Formula & Symmetry & Method & Remark & Result \\
\hline
BaSrS2O8 & R-3 & HSE06 hybrid DFT & without LO-TO splitting & highest-frequency Γ mode without LO–TO splitting 1198 cm^-1 \\
Ta$_5$NbC$_2$N$_4$ & Amm2, No. 38 & DFT (PBEsol) & - & ρ(300 K) 25.6 μΩ-cm \\
BaYBS$_4$ & C2/m, No. 12 & r2SCAN meta-GGA & - & m$_h$* (harmonic average over directions) 0.855 m0 \\
IrGe$_2$ & P6/mmm, No. 191 & r2SCAN meta-GGA & - & formation enthalpy 0.69 eV per atom \\